formula & symmetry & case & method & remark & result \\
\hline
Mg$_{3}$ZnIn$_{2}$P$_{2}$N$_{8}$ & P1 & - & r2SCAN & doubtful & harmonic average of the effective mass of holes over crystal directions 1.326 m_e \\
AuAlSiSe4 & I-4 & - & MS2 & - & harmonic average of the effective mass of holes over crystal directions 1.062 m_e \\
SnPb$_{2}$TeO$_{4}$Br$_{2}$ & Amm2 & +2.4% biaxial strain in the (100) plane, other dimensions held & r2SCAN+SOC & - & harmonic average of the effective mass of holes over crystal directions 1.325 m_e; energy relative to the unstrained structure 7.056 meV per atom; average in-plane stress (tensile positive) 2.149 GPa \\
C10H12O8 & P-1 & at 2 GPa & HLE16 & doubtful & harmonic average of the effective mass of holes over crystal directions 6.403 m_e \\
Ti2RuNiBi2 & I-42d & +1.6% biaxial strain in the (001) plane & r2SCAN+SOC & - & harmonic average of the effective mass of holes over crystal directions 0.691 m_e; energy relative to the unstrained structure 6.473 meV per atom; average in-plane stress (tensile positive) 3.302 GPa \\
Cd$_{7}$Se$_{3}$Te$_{4}$ & R3m & - & PBEsol+D3 & doubtful: the gap is so narrow that the bands may be inverted & harmonic average of the effective mass of holes over crystal directions 0.153 m_e \\
C$_{6}$H$_{2}$Br$_{2}$N$_{2}$O & P2$_{1}$2$_{1}$2$_{1}$ & at 1 GPa & HSE12s & doubtful & harmonic average of the effective mass of holes over crystal directions 4.430 m_e \\
Pd$_{4}$Te$_{3}$SeBr$_{8}$ & Cm & on the lattice of Pd4Te3SeI8 & rev-vdW-DF2 & - & harmonic average of the effective mass of holes over crystal directions 1.752 m_e \\
Pb$_{3}$Zn$_{2}$Te$_{5}$ & Cm & - & r2SCAN & - & harmonic average of the effective mass of holes over crystal directions 0.392 m_e \\
RuBi$_{4}$Br$_{2}$ & I4/m & +2% biaxial strain in the (110) plane & r2SCAN+D3(BJ) & doubtful: the cells may differ in a second way, such as a distortion that only some of them made, so their differences needn't come from the stated change & harmonic average of the effective mass of holes over crystal directions 2.931 m_e; energy relative to the unstrained structure 2.123 meV per atom; average in-plane stress (tensile positive) 0.723 GPa \\
C20H10N4O2 & P-1 & at 2 GPa & r2SCAN+rVV10 & - & harmonic average of the effective mass of holes over crystal directions 2.546 m_e \\
K$_{4}$Li$_{2}$AlGaP$_{4}$ & I222 & +0.75% biaxial strain in the (001) plane & r2SCAN & - & harmonic average of the effective mass of holes over crystal directions 1.894 m_e; energy relative to the unstrained structure 0.469 meV per atom; average in-plane stress (tensile positive) 0.489 GPa \\
C8H8Br4 & P21/c & at 2 GPa & MS1 & - & harmonic average of the effective mass of holes over crystal directions 1.410 m_e \\
LiIn$_{2}$AsS$_{2}$ & I-4m2 & - & mBEEF & - & harmonic average of the effective mass of holes over crystal directions 0.375 m_e \\
silver aluminum sulfide (AgAlS$_{2}$) & Pna2$_{1}$ & -1.5% uniaxial strain along [001] & optB88-vdW & doubtful & harmonic average of the effective mass of holes over crystal directions 1.432 m_e \\
C$_{8}$H$_{14}$O$_{4}$ & P1 & +1% biaxial strain in the (010) plane, other dimensions held & r2SCAN+D3(BJ) & doubtful & harmonic average of the effective mass of holes over crystal directions 3.946 m_e \\
SrCa$_{2}$Te$_{3}$ & P-3m1 & - & MN15-L & - & harmonic average of the effective mass of holes over crystal directions 0.382 m_e; median energy of optical transitions 5.237 eV \\
CaMoO4 & I41/a & at 16 GPa & GLLB-SC & doubtful & harmonic average of the effective mass of holes over crystal directions 2.526 m_e \\
aluminum arsenate (AlAsO$_{4}$) & Cmcm & - & PBEsol & doubtful & harmonic average of the effective mass of holes over crystal directions 2.590 m_e \\
RbCuF$_{6}$ & R-3m & on the lattice of RbAgF6 & r2SCAN & - & harmonic average of the effective mass of holes over crystal directions 4.733 m_e \\
Cu$_{2}$CdGeS$_{3}$Se & Cm & - & SCAN & - & harmonic average of the effective mass of holes over crystal directions 0.324 m_e \\
MgSbSe2I & C2/m & - & PBEsol+D3 & doubtful & harmonic average of the effective mass of holes over crystal directions 0.716 m_e \\
Bi$_{2}$Y$_{2}$Te$_{3}$S$_{3}$ & Pm & - & r2SCAN+rVV10 & - & harmonic average of the effective mass of holes over crystal directions 0.532 m_e \\
K2SnAs2 & Ibam & -0.8% uniaxial strain along [010] & r2SCAN & - & harmonic average of the effective mass of holes over crystal directions 1.357 m_e; energy relative to the unstrained structure 0.201 meV per atom; tension-positive uniaxial stress -0.219 GPa \\